{"compound": "NiTiGe half-Heusler", "system": "(1 0 0)-oriented surface, no spin", "method": "DFT-r2SCAN", "surface formation energy [J/m^2]": 2.37}